Simulation summary

DFT-r2SCAN gives an O atom (bonded to 1 In, 2 Ga and 1 Zn; 2.49 Å from the defect) at an O vacancy holding one H (charge -1; as H on metal; the missing O was bonded to 3 Ga; nearest metals Ga at 1.9 Å, Ga at 2.4 Å, Ga at 2.5 Å, Ga at 2.7 Å and Zn at 3.4 Å) in a-InGaZnO4 (cooling rate 3 K/ps) (remark: such values missed their lab check; a learned potential made the glass; it may ionize in a larger cell; metals trap two of the electrons, and in HSE06 such forms are almost never as stable as charge +1) a quadrupole coupling C_Q of ¹⁷O of 3.51 MHz and a field-gradient asymmetry η of 0.53.